First-principles data

Q: What does DFT (LDA) give for the (110) face of Al2CaZn2 in P4/nmm, tetragonal (8.3 Å thick film) (remark: doubtful)?
A: The density of states within about 0.2 eV of the Fermi energy is 0.475 states/eV per atom.